First-principles data

We ran rev-vdW-DF2//r²SCAN+rVV10 on the reaction O-H* + W(NtBu)2(NMe2)2 → O-W(NtBu)2(NMe2)* + HNMe2 (first ligand exchange) on hydroxylated monoclinic HfO2(-111), with 2.3 terminal OH and 2.3 bridging OH per nm² (1.31 nm² cell) (remark: r2SCAN+rVV10 missed its lab check on barriers; a lower path may exist; the path ends above the lowest product, and the step's own rise may be far lower) and found that its overall kinetic barrier for reaction and desorption (largest cumulative climb between any state and a later one) is 0.90 eV.
We ran HSE06-D3(BJ)//r²SCAN+rVV10 on the reaction Ru(chd)(CO)3 → Ru(chd)(CO)2* + CO (neutral ligand's displacement; chd = 1,3-cyclohexadiene) on hydroxylated α-Al2O3 substrate, (0001) face, bridging OH site density 15.3 nm⁻² (1.37 nm² cell) (remark: not checked against measurements; a higher saddle may lie on the way; a lower path may exist; the path ends above the lowest product, and the step's own rise may be far lower; the saddle may be that of another motion) and found that its overall kinetic barrier for reaction and desorption (largest cumulative climb between any state and a later one) is 1.84 eV.
When the etch step (*O)3SiF + HF(g) + HF(g) → (*O)2SiF2 + *OH + HF(g) (HF breaking the Si-O back bond, with a second HF as the proton's relay) on (101) α-cristobalite SiO2 bearing 4.9 NH2 groups per nm² (1.63 nm² cell) is calculated with HSE06-D3(BJ)//r²SCAN+rVV10 with a CCSD(T) cluster correction (remark: r2SCAN+rVV10 missed its lab check on barriers; a better way to the gas may need less; the surface is metastable, as it has a lower form), the overall barrier height (greatest energy of any state above any preceding one, desorption steps included) is 1.49 eV.
When the etch step (*N)2(*NH)SiF + HF(g) + HF(g) → (*N)(*NH)SiF2 + *NH + HF(g) (HF breaking the Si-N back bond (to *N), with a second HF as the proton's relay) on β-Si3N4(0001) surface with 6.0 NH2 and 6.0 NH groups per nm² (1.50 nm² cell) is calculated with r²SCAN+rVV10 (remark: this method missed its lab check on barriers; a barrierless path may exist; a better way to the gas may need less; a higher saddle may lie on the way; the saddle covers only part of the step), the overall barrier height with desorption, max(Ej − Ei) for state j after state i is 1.73 eV.
When diffusion of subsurface F toward the Mo(111) surface (1.9 F atoms/nm², from its most stable site up to 2.15 Å deep to that on the surface) is calculated with rev-vdW-DF2 (remark: not checked against measurements), the zero-point-exclusive overall barrier height is 0.82 eV, the ΔZPE‡ is -0.01 eV and the rate prefactor ν at 300 °C is 4.6e+12 s⁻¹.